First-principles data

SiH2(ads) → SiH(ads) + H(ads) on the Mo(321) surface by harmonic transition-state theory on RPBE//rev-vdW-DF2 (remark: the saddle is mainly another motion than the bond's breaking) => log10 kf(200 °C) in s⁻¹ 10.7, log10 kf(300 °C) in s⁻¹ 11.1, log10 kf(400 °C) in s⁻¹ 11.4, log₁₀(k_−1/s⁻¹), reverse step, per site with θ = 1 for each reacting adsorbate, T = 300 °C 6.7
polar orthorhombic (Pca21) HfO2 with Sc on 6.25% of the cation sites and W on 3.12% of the cation sites, stress-free, one quasi-random Hf29Sc2WO64 cell by r2SCAN+rVV10 (remark: not checked against measurements) => cell parameter a 5.228 angstrom, lattice parameter b 5.008 angstrom, unit-cell parameter c 5.039 angstrom
the reaction SiF2* → SiF* + F* on Si-terminated hexagonal MoSi2(10-11) by rev-vdW-DF2 (remark: not checked against measurements) => energy change of the surface reaction, each species adsorbed on its own 0.07 eV
β-Ga2O3 (C2/m, #12), Cu substituting for Ga (CuGa), charge -1, spin 1/2, on the Ga site with 6 O at a mean 2.00 Å, about C1 symmetry, nucleus: Cu with 6 O at 1.95 to 2.25 Å, part of the defect and with the most spin by PBEsol on HSE06 geometries => local spin population from Voronoi analysis 0.644 electrons
wurtzite-structure AlN containing 4.17 at.% strontium and 4.17 at.% silicon relative to total cations, stress-free, one quasi-random Al44Sr2Si2N48 cell, single domain by r2SCAN meta-GGA (remark: not checked against measurements) => C11 371 GPa, C12 133 GPa, C13 106 GPa, C33 361 GPa, C44 111 GPa
H-terminated 4H-SiC(0001) (one H per surface Si atom), reaction Si-H* + RuCp2 → Si-Ru(C5H5)* + CpH (RuCp2 = bis(cyclopentadienyl)ruthenium), 0.98 nm² cell by rev-vdW-DF2//r2SCAN+rVV10 (remark: r2SCAN+rVV10 missed its lab check on barriers; a higher saddle may lie on the way; on the hexagonally stacked one of this polytype's two terraces) => transition-state energy relative to the adsorbed state 3.00 eV, apparent barrier (transition state vs. separated reactants) 2.63 eV
Ir (Fm-3m, #225), substitutional Sb impurity (SbIr) by r2SCAN + defect scattering theory => residual resistivity increase per at.% of defects, dilute limit 4.25 μΩ cm per at.%
single Ru adatom on Co(0001) with 0.25 ML Zr substituted into the top layer by r2SCAN+rVV10 (remark: not checked against measurements; the added element's arrangement is assumed) => hopping barrier along the easiest diffusion direction 0.795 eV
CH2NH2(a) → CH2NH(a) + H(a) on the Si-terminated (111) face of CoSi2 by RPBE//rev-vdW-DF2 => forward activation barrier from the adsorbed reactant 1.11 eV
gaseous GeMeBr, name: bromo(methyl)germanium by ωB97M-V without VV10//ωB97X-D3(BJ) (remark: not checked against measurements) => orientationally averaged static electronic polarizability 10.4 Å^3
diamond cubic Si, Os interstitial (Os_{i}), net spin 1 μB at charge +1 and 2 μB at charge 0 by HISS (remark: such values missed their lab check) => Franck–Condon energy EFC in final charge state +1, from the ground-state geometry of initial charge state 0 0.03 eV, SHR in charge state +1, from the geometry of charge state 0 1.3, effective phonon energy at charge +1, +1/0 configuration coordinate 22 meV, Franck–Condon energy EFC in final charge state 0, from the ground-state geometry of initial charge state +1 0.03 eV, SHR in charge state 0, from the geometry of charge state +1 1.3, effective phonon energy at charge 0, +1/0 configuration coordinate 22 meV
non-crystalline In-Ga oxide of metal composition In:Ga = 1:1, Ga atom (neighbours O at 1.82, 1.89 and 1.93 Å; H at 1.56 Å; nearest metal Ga at 2.88 Å; 1.56 Å from the defect) at an O vacancy holding one H (charge +1; as H on metal; the missing O was bonded to 2 In and 2 Ga; nearest metals In at 2.2 Å, Ga at 2.4 Å, Ga at 2.4 Å, In at 2.8 Å and Ga at 3.4 Å) by r2SCAN meta-GGA (remark: such values missed their lab check; a learned potential made the glass) => ⁷¹Ga quadrupolar coupling constant C_Q 26.1 MHz, EFG asymmetry parameter η 0.86